Computed values

formula	symmetry	case	method	remark	result
Al4P2AsSb	Pmm2	-3% biaxial strain in the (010) plane	r²SCAN	doubtful	hole effective mass m_h* harmonically averaged over directions 0.360 m₀
B2NP	R3m, No. 160	(0001) biaxial strain, ε = -1.6%	LDA	-	lowest ω_opt(Γ) (< 0 if imaginary) 293.5 cm-1